Compound; Space group; System; Theory; Remark; Result
C54 Al2Ru; -; -0.75% [010] uniaxial strain; MACE-MPA-0 (machine-learned potential); -; average volume per atom 13.8 Å3/atom
tetragonal FeCuSrB2; #119; -; HSE06 hybrid DFT; -; calculated energy gap 0.00 eV
monoclinic GaAl2B2P5; #8; +4.5% axial strain along [010] at fixed cross-section; vdW-DF3-opt1; -; "E_strain 18.04 meV per atom; tension-positive uniaxial stress 7.514 GPa"
cubic silicon tetrafluoride; #217; under 6 GPa pressure; PET-MAD-S 1.6+D3(BJ) (machine-learned potential); without LO-TO splitting; top zone-centre optical mode 978 cm⁻¹
hexagonal Ga2Ag4ZrSc; #187; -; DFT-LDA; doubtful: it includes the strain energy of another functional's geometry; formation energy from the elements -0.24 eV/atom
cubic Ni2Ti; #227; -; DFT-LDA; -; D(E) averaged from about 0.2 eV below to about 0.2 eV above E_F 1.369 states/eV per atom
Ga4PAs3; Pm; -; GGA-PBEsol; -; "G_VRH 44.83 GPa; E_Hill 111.7 GPa; Poisson's ratio from the Hill-averaged bulk and shear moduli 0.246; empirical Vickers hardness estimate 6.769 GPa; longitudinal sound speed in the polycrystalline material 5.131 km s⁻¹"
hexagonal TiNbZrN3; #182; -; GGA-PBEsol; -; "lowest optical-branch frequency at the BZ center (negative for an imaginary mode) 155.8 cm⁻¹; ρ_ph(300 K) in the ab plane 34.94 μΩ cm; phonon-limited electrical resistivity ρ_c at 300 K 33.32 μΩ cm; EPC constant λ 0.550; electron mean free path λ (300 K) 3.372 nm"
NbCoRuSi2; I-4m2; -; HSE06 hybrid DFT; "doubtful: the cells may be in different spin or electronic states, so their differences needn't come from the stated change; without LO-TO splitting"; top zone-centre optical mode 552 cm⁻¹
orthorhombic GeSi11; #25; -; DFT-LDA; -; bulk elastic modulus 95 GPa
GaAl3As3Sb; P3m1; +2.4% biaxial strain in the (0001) plane, other dimensions held; HSE06 hybrid DFT; without LO-TO splitting; top zone-centre optical mode 363 cm⁻¹
monoclinic SrN3I; #11; -; GGA-PBEsol; doubtful; electron effective mass 1.03 m0